Calculations on ordered La3InSn0.5Ge0.5 (F222, #22) with rMS-RPBEl yield an average DOS within approximately ±0.2 eV of the Fermi level of 0.844 states/eV per atom. With r²SCAN, we obtain for In2La2OY2 (I4/mmm, #139) (remark: doubtful: the average over energy may be far from the value at the Fermi level itself, and can even change the other way) an average DOS within approximately ±0.2 eV of the Fermi level of 0.520 states/eV per atom. With optB88-vdW, we obtain for ordered CuVSe1.5S1.5 (Pm, #6) (-1.5% uniaxial strain parallel to [001]) an average DOS within approximately ±0.2 eV of the Fermi level of 0.574 states/eV per atom. Calculations on ZrPd2NiSi4 (Pm) (+0.75% biaxial strain in the (100) plane) with MS-B86bl yield an average DOS within approximately ±0.2 eV of the Fermi level of 0.369 states/eV per atom. With r²SCAN, we obtain for In2GaP3 (Immm) (on the lattice of In2GaAs3) an average DOS within approximately ±0.2 eV of the Fermi level of 0.592 states/eV per atom. Calculations on BiIn (P-6m2, #187) (+1% uniaxial strain parallel to [0001]) with rev-vdW-DF2 (remark: doubtful: the k-mesh, or the interpolation on it, may be too coarse) yield an average DOS within approximately ±0.2 eV of the Fermi level of 0.540 states/eV per atom. With HSE, we obtain for TeTi7 (Fm-3m, #225) an average DOS within approximately ±0.2 eV of the Fermi level of 0.931 states/eV per atom. Calculations on AlAsBi4Ga4 (Imm2, #44) (in the unit cell of Ga4AlAsSb4) with DFT-LDA yield an average DOS within approximately ±0.2 eV of the Fermi level of 0.054 states/eV per atom. With rSCAN, we obtain for CSiY3 (Pm-3m, #221) an average DOS within approximately ±0.2 eV of the Fermi level of 0.418 states/eV per atom. With GGA-PBEsol, we obtain for GeNiPrRhSb (P4/nmm, #129) (in the unit cell of PrRhNiSnSb) an average DOS within approximately ±0.2 eV of the Fermi level of 2.151 states/eV per atom, an electron spin polarization in an energy window around EF of 73.24 % and a maximum local spin moment of 2.005 μB. With TPSS, we obtain for Ac2NaOsSe6 (Fm-3m, #225) an average DOS within approximately ±0.2 eV of the Fermi level of 0.979 states/eV per atom. Calculations on ordered Sb0.5P0.5As2Al2 (Imm2, #44) (under an applied pressure of 2 GPa) with HSE yield an average DOS within approximately ±0.2 eV of the Fermi level of 0.135 states/eV per atom. With MS-PBEl, we obtain for CrIr7 (Fm-3m, #225) ((111)-plane biaxial strain: +3%) an average DOS within approximately ±0.2 eV of the Fermi level of 0.828 states/eV per atom, an electron spin polarization in an energy window around EF of 17.12 %, a maximum local spin moment of 2.519 μB, a total energy per atom referenced to zero strain of 57.39 meV per atom and a half-trace of the in-plane stress tensor (compression negative) of 20.65 GPa. Calculations on Ga2IrMn2Ni3 (P-4m2, #115) with r²SCAN yield an average DOS within approximately ±0.2 eV of the Fermi level of 0.376 states/eV per atom, an electron spin polarization in an energy window around EF of -14.30 % and a maximum local spin moment of 3.721 μB. With r²SCAN, we obtain for Mg2Sc2Au (I4/mmm) an average DOS within approximately ±0.2 eV of the Fermi level of 0.765 states/eV per atom, an arithmetic mean of the Voigt and Reuss shear moduli of 35.93 GPa, a VRH-averaged elastic modulus E of 90.18 GPa, a second-order elastic constant C11 of 94.39 GPa, a second-order elastic constant C12 of 47.53 GPa and a second-order elastic constant C13 of 47.19 GPa. With LAK, we obtain for AgCl4Cu2 (P-42m, #111) (under an applied pressure of 4 GPa) (remark: doubtful: the average over energy may be far from the value at the Fermi level itself, and can even change the other way) an average DOS within approximately ±0.2 eV of the Fermi level of 0.980 states/eV per atom.